DFT results

Q: What does RPBE give for a single Rh adatom on Rh(111) with a quarter monolayer of I (remark: the same calculation in r2SCAN+rVV10 missed its lab check on metal adatoms; the added element's arrangement is assumed)?
A: The energy of adsorption from the free atom (negative for stable adsorption) is -3.887 eV.

Q: What does PBEsol give for a single Al adatom on a pseudomorphic Al overlayer one atomic layer thick on Ru(0001) (remark: the same calculation in r2SCAN+rVV10 missed its lab check on metal adatoms; the added element's arrangement is assumed)?
A: The energy of adsorption from the free atom (negative for stable adsorption) is -2.841 eV.

Q: What does rev-vdW-DF2 give for a single Cu adatom on graphene under 3% of biaxial tension (remark: the same calculation in r2SCAN+rVV10 missed its lab check on metal adatoms)?
A: The energy of adsorption from the free atom (negative for stable adsorption) is -0.508 eV.

Task: estimate the r²SCAN+rVV10 result for a single Pt adatom on Cu(100) under 1.5% of biaxial tension (remark: this method missed its lab check on metal adatoms).
Answer: energy of adsorption from the free atom (negative for stable adsorption) -5.461 eV

Task: estimate the r²SCAN+rVV10 result for a single Si adatom on Ta(110) (remark: not checked against measurements).
Answer: energy of adsorption from the free atom (negative for stable adsorption) -5.776 eV

Q: What does RPBE give for one adsorbed Sn atom on an Co(0001) substrate (remark: the same calculation in r2SCAN+rVV10 missed its lab check on metal adatoms)?
A: The energy of adsorption from the free atom (negative for stable adsorption) is -3.378 eV.

Task: estimate the RPBE result for a single Mo atom adsorbed on a pseudomorphic Ag bilayer on W(110) (remark: the same calculation in r2SCAN+rVV10 missed its lab check on metal adatoms; the added element's arrangement is assumed).
Answer: energy of adsorption from the free atom (negative for stable adsorption) -1.606 eV

Q: What does PBEsol give for a lone bismuth adatom on monolayer MoS₂ (remark: the same calculation in r2SCAN+rVV10 missed its lab check on metal adatoms; the program warned about an electronic state)?
A: The energy of adsorption from the free atom (negative for stable adsorption) is -0.335 eV.

Q: What does RPBE give for a single Ru adatom on Mo(110) with W in a quarter of its top layer (remark: the same calculation in r2SCAN+rVV10 missed its lab check on metal adatoms; the added element's arrangement is assumed)?
A: The energy of adsorption from the free atom (negative for stable adsorption) is -5.928 eV.

Q: What does rev-vdW-DF2 give for a single Co adatom on bare Si(100), with buckled dimers (p(2×2)) (remark: the same calculation in r2SCAN+rVV10 missed its lab check on metal adatoms; the adatom is metastable, as it's lower once it enters or rearranges the surface; it lies within the top layers, so is no ordinary adatom)?
A: The energy of adsorption from the free atom (negative for stable adsorption) is -4.332 eV.

Task: estimate the PBEsol result for a single In atom adsorbed on clean InP(110) (remark: the same calculation in r2SCAN+rVV10 missed its lab check on metal adatoms).
Answer: energy of adsorption from the free atom (negative for stable adsorption) -2.129 eV

Task: estimate the rev-vdW-DF2 result for a single Ag atom adsorbed on clean AlN(10-10) (remark: the same calculation in r2SCAN+rVV10 missed its lab check on metal adatoms).
Answer: energy of adsorption from the free atom (negative for stable adsorption) -1.438 eV

Q: What does RPBE give for a lone Ru adatom on TiN(111) with O filling all the sites that the next N layer would occupy (remark: the same calculation in r2SCAN+rVV10 missed its lab check on metal adatoms; an idealized termination)?
A: The energy of adsorption from the free atom (negative for stable adsorption) is -2.107 eV.

Task: estimate the rev-vdW-DF2 result for Ru/θ-TaN(0001) (single adatom, clean Ta-terminated surface) (remark: the same calculation in r2SCAN+rVV10 missed its lab check on metal adatoms).
Answer: energy of adsorption from the free atom (negative for stable adsorption) -7.454 eV

Task: estimate the RPBE result for one adsorbed Al atom on an Pt(111) substrate (remark: the same calculation in r2SCAN+rVV10 missed its lab check on metal adatoms).
Answer: energy of adsorption from the free atom (negative for stable adsorption) -4.425 eV

Task: estimate the r²SCAN+rVV10 result for one adsorbed Au atom on an Ir(111) substrate (remark: this method missed its lab check on metal adatoms).
Answer: energy of adsorption from the free atom (negative for stable adsorption) -3.448 eV

Q: What does RPBE give for one adsorbed Cu atom on an Pd(100) substrate (remark: the same calculation in r2SCAN+rVV10 missed its lab check on metal adatoms; the slab's magnetism may be an artefact)?
A: The energy of adsorption from the free atom (negative for stable adsorption) is -2.809 eV.